Computed values

W₄Pd₅Pt₃ (space group C2)
functional: r2SCAN
density of states within about 0.4 eV of the Fermi energy: 0.513 states/eV per atom

güggenite (MgCu₂O₃), [100]–[001] shear strain: +3%
functional: PBEsol
density of states within about 0.4 eV of the Fermi energy: 0.359 states/eV per atom
strain energy per atom: 1.493 meV/atom
shear stress: 1.607 GPa

TiNi₃Ge₂ (space group P6₃/mmc), -2.4% [0001] uniaxial strain
functional: PBEsol
density of states within about 0.4 eV of the Fermi energy: 0.681 states/eV per atom
strain energy per atom: 5.500 meV/atom
σ_uniaxial (tensile > 0): -5.813 GPa

Pd₁₂CuSn₃ (space group P4/mmm)
functional: PBEsol
remark: doubtful: the average over energy may be far from the value at the Fermi level itself, and can even change the other way
density of states within about 0.4 eV of the Fermi energy: 0.718 states/eV per atom

ZrTi₄Se₁₀ (space group P-3m1)
functional: r2SCAN+rVV10
density of states within about 0.4 eV of the Fermi energy: 0.288 states/eV per atom

Cd₇S₅SeTe (space group R3m), at 3 GPa
functional: r2SCAN
density of states within about 0.4 eV of the Fermi energy: 0.088 states/eV per atom

Sc₂CrNi₉ (space group P4/mmm)
functional: WC
density of states within about 0.4 eV of the Fermi energy: 0.859 states/eV per atom
spin polarization near the Fermi level: 31.57 %
largest local magnetic moment (spin contribution): 1.135 μB

Ir8Li3CuGe4 (space group I4/mmm)
functional: mBEEF
density of states within about 0.4 eV of the Fermi energy: 0.307 states/eV per atom

TaNb (space group Pmm2)
functional: HSE06
density of states within about 0.4 eV of the Fermi energy: 1.147 states/eV per atom

V12Sn2SiGe (space group Fm-3)
functional: r2SCAN
density of states within about 0.4 eV of the Fermi energy: 1.150 states/eV per atom

W₅MoN₆ (space group P3m1), +2% biaxial strain parallel to (0001)
functional: BEEF-vdW
density of states within about 0.4 eV of the Fermi energy: 0.730 states/eV per atom
strain energy per atom: 11.66 meV/atom
mean in-plane stress σ_∥ (positive = tensile): 7.565 GPa

In3B5N5As3 (space group P3m1)
functional: OFR2
density of states within about 0.4 eV of the Fermi energy: 0.317 states/eV per atom

NbWMn₄ (space group P-3m1), +2% biaxial strain parallel to (0001)
functional: r2SCAN+SOC
remark: doubtful: the average over energy may be far from the value at the Fermi level itself, and can even change the other way
density of states within about 0.4 eV of the Fermi energy: 1.327 states/eV per atom

VPt₃Se₅Te₃ (space group P3m1)
functional: r2SCAN+rVV10
density of states within about 0.4 eV of the Fermi energy: 0.345 states/eV per atom
spin polarization near the Fermi level: 49.62 %
largest local magnetic moment (spin contribution): 1.928 μB

FePtNi14 (space group Amm2), -1.5% biaxial strain in the (100) plane
functional: HISS
density of states within about 0.4 eV of the Fermi energy: 0.211 states/eV per atom
spin polarization near the Fermi level: 0.36 %
largest local magnetic moment (spin contribution): 3.361 μB

BaPr2Sc2O7 (space group I4/mmm)
functional: PBEsol
density of states within about 0.4 eV of the Fermi energy: 0.943 states/eV per atom
spin polarization near the Fermi level: 99.94 %
largest local magnetic moment (spin contribution): 1.887 μB

NbPt3S8 (space group P-3m1), +2.4% biaxial strain in the (0001) plane
functional: rev-vdW-DF2
density of states within about 0.4 eV of the Fermi energy: 0.260 states/eV per atom
strain energy per atom: 12.62 meV/atom
mean in-plane stress σ_∥ (positive = tensile): 4.485 GPa

MgCuO2 (space group Cmme)
functional: r2SCAN
density of states within about 0.4 eV of the Fermi energy: 0.276 states/eV per atom

CoRh₂Se₂O₂ (space group Imma)
functional: r2SCAN
density of states within about 0.4 eV of the Fermi energy: 0.440 states/eV per atom

Mn₂Rh₃Ge (space group P6₃/mmc), same cell size and shape as Mn₂Co₃Ge
functional: r2SCAN
density of states within about 0.4 eV of the Fermi energy: 0.749 states/eV per atom
spin polarization near the Fermi level: -4.72 %
largest local magnetic moment (spin contribution): 3.962 μB

CuGeSiP₃ (space group Cm)
functional: PBEsol
density of states within about 0.4 eV of the Fermi energy: 0.205 states/eV per atom

Sb₄MnSe₈ (space group R-3m), same cell size and shape as Ti₄MnSe₈
functional: r2SCAN
density of states within about 0.4 eV of the Fermi energy: 0.260 states/eV per atom
spin polarization near the Fermi level: 1.40 %
largest local magnetic moment (spin contribution): 4.021 μB

TiNbMo₁₄ (space group Cmmm)
functional: PBEsol
density of states within about 0.4 eV of the Fermi energy: 0.589 states/eV per atom

Co6TiSi4 (space group P-6m2), at 8 GPa
functional: r2SCAN
density of states within about 0.4 eV of the Fermi energy: 0.654 states/eV per atom

Ba₃CaGe₂O₉ (space group P-3m1)
functional: PBEsol
density of states within about 0.4 eV of the Fermi energy: 0.720 states/eV per atom

Ag₄InGa (space group Cmcm)
functional: LDA
density of states within about 0.4 eV of the Fermi energy: 0.245 states/eV per atom

C₂₄H₁₂Cl₄N₄O₂S₈ (space group P-1), at 2 GPa
functional: vdW-DF
density of states within about 0.4 eV of the Fermi energy: 0.073 states/eV per atom

TaNb₃Co₄P₄ (space group Pm)
functional: optB88-vdW
density of states within about 0.4 eV of the Fermi energy: 0.706 states/eV per atom

W₄CoP (space group P4/mcc)
functional: optB88-vdW
density of states within about 0.4 eV of the Fermi energy: 0.519 states/eV per atom

UPt₂In (space group I4/mmm), ε_biax = +3% in the (001) plane, all other strains zero
functional: r2SCAN
density of states within about 0.4 eV of the Fermi energy: 0.936 states/eV per atom
largest local magnetic moment (spin contribution): 2.296 μB
strain energy per atom: 30.57 meV/atom
mean in-plane stress σ_∥ (positive = tensile): 7.657 GPa

PdRu6Sn4 (space group P3m1), at 9 GPa
functional: AM05+SOC
density of states within about 0.4 eV of the Fermi energy: 0.947 states/eV per atom
largest local magnetic moment (spin contribution): 0.009 μB

VMnFeMg (space group P4₂/mmc)
functional: PBEsol
remark: doubtful
density of states within about 0.4 eV of the Fermi energy: 0.759 states/eV per atom
spin polarization near the Fermi level: -56.20 %
largest local magnetic moment (spin contribution): 2.119 μB
total-energy difference E − E(ordered F-43m): 13.91 meV/atom